| formula | symmetry | case | theory | net spin moment [μB per atom] |
|---|---|---|---|---|
| CoAl | R-3m | - | revPBE | 0.36 |
| LaMnAs | - | (100) slab, ~8 Å thick, indexed on the ordered crystal's axes, outermost La replaced by Pr | DFT-PBEsol | 0.91 |
| W2MoCrN4 | Cm | (010) surface, 7.1 Å film | DFT-PBE | 0.13 |
| FeRuZnGe | I4/mmm | - | DFT-PBE | 0.37 |